Simulation summary

a rearranged form of amorphous Ta2O5 with OH, after adsorbing 6.3 HCl per nm², 1.27 nm² cell by r²SCAN+rVV10 (remark: a rebuilt layer, which a real surface needn't reach; from a provisional projection; one patch of a glass that a learned potential made; the starting surface has a lower form) -> mean ICOHP per H-O bond, added H with 1 O neighbors -8.74 eV, ICOBI_avg (H–O) for added H with 1 H–O bonds 0.69